{"formula": "SnCd5Li6Sb4", "sg": "I-4", "case": "(211) face", "xc": "r2SCAN meta-GGA", "specific surface energy [J/m²]": 0.40}